B2HfO6Sr (R-3), (01-12) face, against: GaN by band alignment (HSE06, as a correction to r²SCAN) -> ΔE_c relative to GaN (HSE06) 1.71 eV, HSE06 hole injection barrier from GaN 2.13 eV, HSE06 limiting barrier height from GaN at the most stable surface 1.71 eV
AlGe2Hf3LaO18Sr5 (P21/m), (001) face, against: GaN by band alignment (HSE06, as a correction to r²SCAN) (remark: from the mean of two faces 1.3 eV apart; about 0.3 eV less on a face of like energy) -> ΔE_c relative to GaN (HSE06) 3.63 eV
gadolinium gallium aluminum oxide (Gd2GaAlO6) (P21/c), (010) face, against: GaN by band alignment (HSE06, as a correction to r²SCAN) -> ΔE_c relative to GaN (HSE06) 2.30 eV, HSE06 hole injection barrier from GaN 1.32 eV, HSE06 limiting barrier height from GaN at the most stable surface 1.32 eV
B2O6SrTh (Pmc21), (110) face, against: GaN by band alignment (HSE06, as a correction to r²SCAN) (remark: about 1.0 eV less on a face of like energy) -> ΔE_c relative to GaN (HSE06) 3.84 eV